- Ga3PAs2 (P3m1), at 6 GPa: HSE06@PBE theoretical smallest direct gap 1.451 eV
- VTiO4 (Cm): DFT-PBE shortest distance from V to its first shell of neighbours 1.713 Å, longest distance from V to its first shell of neighbours 2.122 Å